DFT results

Ga3Te2Se, freestanding sheet by LDA (remark: doubtful) => conduction band minimum below the vacuum level 3.77 eV
SnTiZrSe6, freestanding sheet, isotropic in-plane strain of -1.2% by PBE => conduction band minimum below the vacuum level 5.35 eV